First-principles data

Zr4Ta2NbVGe4 (space group C2/m) by DFT-r2SCAN => average DOS within approximately ±0.4 eV of the Fermi level 0.513 states/eV per atom, E<sub>mix</sub> (ref. Zr<sub>2</sub>TaNbGe<sub>2</sub> and Zr<sub>2</sub>TaVGe<sub>2</sub>, both Immm) 8.247 meV atom⁻¹